DFT results

Task: estimate the PBEsol result for AgSn2 [Fm-3m] (+1.6% biaxial strain in the (111) plane, other dimensions held).
Answer: energy relative to the unstrained cell 5.347 meV/atom and mean in-plane stress, positive in tension 2.011 GPa

Task: estimate the PBEsol result for orthorhombic Cu2V2TiTa3 [Pmm2].
Answer: formation energy 0.09 eV per atom

Task: estimate the r2SCAN+rVV10 result for orthorhombic PtAuMoTa [Pmmm].
Answer: volume 16.1 Å³ per atom

Task: estimate the HSE12s result for cubic WMnSrBaO6 [F-43m].
Answer: magnetic moment 0.50 μB per atom

Q: What does PET-OMAD-S (machine-learned potential) give for tetragonal ordered W0.5Mo0.5Si [P4mm]?
A: The lowest optical phonon at the zone centre (negative if imaginary) is 185.3 cm⁻¹.

Q: What does HSE06 give for InAl4As4Bi [R3m]?
A: The calculated band gap is 0.56 eV.

Q: What does MACE-MPA-0 (machine-learned potential) give for tetragonal PdSr2H4 [I4/mmm]?
A: The lowest optical phonon at the zone centre (negative if imaginary) is 90.33 cm⁻¹.

Q: What does PBEsol give for zircon-type VBiO4 (+1.6% uniaxial strain along [100])?
A: The lowest optical phonon at the zone centre (negative if imaginary) is 68.78 cm⁻¹.